Calculated properties

Ir_4 cluster adsorbed on a freestanding MoS2 monolayer with a top-side S vacancy concentration of 1/16, lowest form found, unreacted with the surface by HSE06+D3(BJ)//r2SCAN+rVV10 (remark: the same calculation in r2SCAN+rVV10 missed its lab check) -> Eb/n relative to isolated gas-phase atoms (positive = bound) 5.21 eV